Simulation summary

- Ru(0001)/a-SiO2/Ru(0001) MIM structure with 1.1 added oxygen atoms per nm², Ru atom (bonded to 1 O at 1.93 Å and 9 Ru at 2.55 to 2.75 Å; bonded to the added O; 4.1 Å into the electrode from the electrode's other outer plane) at interstitial O (3.5 Å into the electrode from the electrode's outer plane) in a stack: r2SCAN ΔSCF (remark: atoms' shifts narrowly missed their lab check; one small model of the interface) Ru 3d binding energy relative to gas-phase RuO4 (solid referenced to the Fermi level, gas to the vacuum level) -14.93 eV, Ru 3d XPS peak shift on the binding-energy scale, measured from the mean position inside the defect-free electrode 0.19 eV